Q: What does DFT (PBE) give for a sheet of Br₃In (C2/m) (2 layers)?
A: The E_vac − E_CBM is 4.4 eV.

Task: estimate the DFT (PBEsol) result for a (110)-oriented surface of Ge₄TiV (F222) (4.2 Å film).
Answer: surface energy σ 1.2 J m⁻²

Q: What does DFT (PBEsol) give for Al4SnSiO10 (Amm2)?
A: The crystallographic density Dx is 4.241 g/cm^3, the ⟨dNN⟩ is 1.831 Å, the unit cell dimension a is 9.647 Å, the unit cell dimension b is 3.582 Å, the c is 9.399 Å and the mean nearest-neighbour (NN) distance of silicon for a coordination number of 6 is 1.823 Å.

Task: estimate the DFT (r2SCAN) result for a (001)-oriented surface of ullmannite-type NiSbSe (6.0 Å film).
Answer: WF 4.6 eV